Crystal & Case & Method & Remark & ⁷¹Ga NMR quadrupolar coupling parameter C_Q [MHz] \\
\hline
amorphous In-Ga-Zn oxide (In:Ga:Zn = 1:4:1) & Ga atom (bonded to 4 O at 1.84 to 1.89 Å) (the lower in coupling of 2 such), defect-free, quenched sample 3 & LAK on r2SCAN geometries & such values missed their lab check; a learned potential made the glass & 10.1 \\
a-InGaZnO (In:Ga:Zn = 1:1:2) & Ga atom (bonded to 4 O; 3.80 Å from the defect) at an O vacancy with one H 3.4 Å away (charge -1; as H on metal; the missing O was bonded to 1 Ga and 3 Zn; the metals nearest to the vacant site are Zn at 1.5 Å, Ga at 1.6 Å, Zn at 2.8 Å, Zn at 3.3 Å and Zn at 3.4 Å) & LAK on r2SCAN geometries & such values missed their lab check; a learned potential made the glass; metals trap two of the electrons, and in HSE06 such forms are almost never as stable as charge +1 & 19.9 \\